Simulation summary

rhombohedral SrHf(BO3)2 (space group #148) was studied in DFT (r2SCAN), where its density equals 5.25 g/cm³, its energy above competing phases equals -14 meV/atom and its cohesive energy equals 6.96 eV/atom. monoclinic Tl2Si2O7 (space group #12) was studied in DFT (r2SCAN), where its shear modulus equals 44 GPa and its Young's modulus equals 120 GPa.